First-principles data

formula & space group & functional & mean distance from Ti to its 3 nearest neighbours [Å] & mean distance from V to its 3 nearest neighbours [Å] \\
\hline
Mo2 N4 Ru2 Ti3 V1 & C2 & DFT-r2SCAN & 2.077 & 2.008 \\